Compound & System & Functional & Remark & Quadrupole interaction constant C_Q of the ⁷¹Ga nucleus [MHz] \\
\hline
underdense amorphous InGaZnO$_{4}$ of density 5.53 g/cm³ & Ga atom (bonded to 4 O at 1.83 to 1.96 Å), undefected host, quenched structure no. 8 & LAK on r2SCAN geometries & such values missed their lab check; a learned potential made the glass & 22.3 \\